- Ra2LuTaO6 in Fm-3m: HSE06 hybrid DFT calculated band-gap energy 5.12 eV